Compound & Case & Functional & Remark & Lowest-energy charge state with the Fermi level at the GaAs valence band edge [e] & Favored charge state under n-type-limit conditions, E$_F$ = E$_C$ of GaAs [e] \\
\hline
a regular As-As bond with added H near the interface of Al2O3 on As-terminated GaAs(001) & 1.0 Å into the GaAs from interface 1, the upper As-terminated (001) face of GaAs against Al2O3 & HISS & one site in one model; shallow levels aren't counted; includes a wider rearrangement of the stack & 1 & -1 \\